According to rev-vdW-DF2, adsorbed MoOBr4 on Mo(110) (remark: some starts fell apart, so it may be short-lived) has a change in zero-point energy upon adsorption of 0 eV, a net QTAIM charge on the adsorbate of -2.09 e, an adsorption-induced work function change at a coverage of one adsorbate per 1.12 nm² of 0.47 eV and a top harmonic vibrational frequency of the adsorbed species of 446 cm-1.
According to rev-vdW-DF2, adsorbed Ti(CH3)Cl3 on Si–Ti-terminated C54-TiSi2(131) (lattice constants ordered a < b < c) (remark: some starts fell apart, so it may be short-lived) has a change in zero-point energy upon adsorption of 0.05 eV, a net QTAIM charge on the adsorbate of -0.80 e, an adsorption-induced work function change at a coverage of one adsorbate per 1.11 nm² of 0.54 eV and a top harmonic vibrational frequency of the adsorbed species of 3022 cm-1.
According to rev-vdW-DF2, SiCl3OC(CH3)(CHC(CH3)(O))* on mixed Ni/Si-terminated NiSi(111) (remark: a lower, chelated state may have been missed) has a change in zero-point energy upon adsorption of 0 eV, a net QTAIM charge on the adsorbate of -1.39 e, an adsorption-induced work function change at a coverage of one adsorbate per 1.54 nm² of -0.27 eV and a top harmonic vibrational frequency of the adsorbed species of 3075 cm-1.
According to rev-vdW-DF2, Ru(EtCp)(dmpd) adsorbed on Ru(10-15) (dmpd: 2,4-dimethylpentadienyl) has a change in zero-point energy upon adsorption of -0.12 eV, a net QTAIM charge on the adsorbate of -0.26 e, an adsorption-induced work function change at a coverage of one adsorbate per 1.69 nm² of -0.93 eV and a top harmonic vibrational frequency of the adsorbed species of 3146 cm-1.
According to rev-vdW-DF2, adsorbed SiCl2 on Rh(111) has a change in zero-point energy upon adsorption of 0.04 eV, a net QTAIM charge on the adsorbate of 0.47 e, an adsorption-induced work function change at a coverage of one adsorbate per 1.01 nm² of 0.04 eV and a top harmonic vibrational frequency of the adsorbed species of 556 cm-1.
At the rev-vdW-DF2 level, AlH2(EtCp) adsorbed on Al/Ni-terminated NiAl(110) (remark: some starts fell apart, so it may be short-lived) shows a change in zero-point energy upon adsorption of 0 eV, a net QTAIM charge on the adsorbate of 0.34 e, an adsorption-induced work function change at a coverage of one adsorbate per 0.94 nm² of -0.63 eV and a top harmonic vibrational frequency of the adsorbed species of 3138 cm-1.
At the rev-vdW-DF2 level, Rh(CH2CHCH2)(CO)2 on Si-terminated RhSi(011) (MnP prototype, axes b < a < c) shows a change in zero-point energy upon adsorption of 0.03 eV, a net QTAIM charge on the adsorbate of -1.13 e, an adsorption-induced work function change at a coverage of one adsorbate per 1.58 nm² of 0.00 eV and a top harmonic vibrational frequency of the adsorbed species of 3142 cm-1.